Computed values

With GGA-PBEsol, we obtain for the Σ7 (21-30)[0001] symmetric tilt grain boundary in hcp Ru (pulled along its normal at 0 K with the lateral lattice held, 54-site bicrystal 4.3 Å across at its narrowest with boundaries 12 Å apart, 450 eV cutoff) (remark: not checked against measurements; usually a few % past an instability) an ideal tensile strength (the highest normal stress) of 32.9 GPa.
Calculations on an In atom (with a share of the trapped electrons; neighbours O at 2.21, 2.24, 2.36 and 2.37 Å; nearest metal In at 3.07 Å; 2.1 Å from the defect) at an O vacancy holding one H (charge -1; as H on metal; the missing O was bonded to 3 In and 1 Zn; nearest metals In at 2.1 Å, Zn at 2.3 Å, In at 2.4 Å, In at 2.4 Å and In at 3.1 Å) in amorphous In-Ga-Zn oxide (In:Ga:Zn = 1:3:6) with LAK on r2SCAN geometries (remark: such values missed their lab check, which had only other elements; a learned potential made the glass; it may ionize in a larger cell; metals trap two of the electrons, and in HSE06 such forms are almost never as stable as charge +1) yield a quadrupole coupling C_Q of ¹¹⁵In of -200 MHz and a field-gradient asymmetry η of 0.50.
Calculations on the ligand transfer Cl* + Zn(C2H5)2 → C2H5* + ZnCl(C2H5), which hands C2H5 to a top Cu atom (originally bonded to 3 Cl) on CuCl surface with (110) orientation (1.60 nm² cell) with RPBE//r2SCAN+rVV10 (remark: r2SCAN+rVV10 missed its lab check on barriers; the saddle may be that of another motion; the whole slab distorted, so it may not be the real surface) yield an activation barrier (from the adsorbed state) of 0.58 eV, a transition-state energy (relative to the separated reactants) of 1.10 eV and a reverse barrier (from the adsorbed products) of -0.01 eV.
Calculations on the reaction Cu(dmap)2* → Cu(dmap)* + dmap* on Al-terminated θ-CuAl2(001) precovered with 10.9 O per nm² (1.83 nm² cell, dmap: 1-dimethylamino-2-propoxide) with r2SCAN+rVV10//rev-vdW-DF2 (remark: the same calculation in rev-vdW-DF2 missed its lab check on clean surfaces' barriers; the layer has a lower arrangement that the search missed; the surface itself rearranges; the layer rearranges into a higher form than its reference, and a lower one may exist) yield an energy of the transition state relative to the gas-phase reactant of -3.34 eV.